DFT results

formula	symmetry	case	functional	result
cubic RuIr₇	Fm3̄m	-	LDA (VWN)	density of states within about 0.2 eV of the Fermi energy 0.985 states/eV per atom
HfZrSe2Te2	P-3m1	-	LDA (VWN)	density of states within about 0.2 eV of the Fermi energy 0.277 states/eV per atom
cubic Ca₂HfFeO₆	Fm3̄m	on the lattice of Ba2HfFeO6	DFT-LDA	density of states within about 0.2 eV of the Fermi energy 0.382 states/eV per atom; spin polarization around the Fermi energy -99.80 %; maximum local spin moment 1.675 μ_B
hexagonal Mn₂Ge	P6₃/mmc	-2% uniaxial strain along [0001]	r²SCAN	density of states within about 0.2 eV of the Fermi energy 0.633 states/eV per atom; spin polarization around the Fermi energy -17.38 %; maximum local spin moment 2.875 μ_B
tetragonal FePt₂Zn	P4/mmm	+2.4% biaxial strain in the (001) plane	PBEsol+SOC	density of states within about 0.2 eV of the Fermi energy 0.502 states/eV per atom; maximum local spin moment 2.977 μ_B; magnitude of the largest atomic orbital magnetic moment 0.059 μ_B
cubic PdAl₂	Fm3̄m	-1% biaxial strain in the (110) plane	optB88-vdW	density of states within about 0.2 eV of the Fermi energy 0.386 states/eV per atom; average band velocity magnitude at EF 10.50 10⁵ m/s
monoclinic ZrTaSnS₆	Cm	+0.5% biaxial strain in the (001) plane	TM	density of states within about 0.2 eV of the Fermi energy 0.266 states/eV per atom
monoclinic Ni₃Pd₂CuSn₂	Pm	-	HSE	density of states within about 0.2 eV of the Fermi energy 0.369 states/eV per atom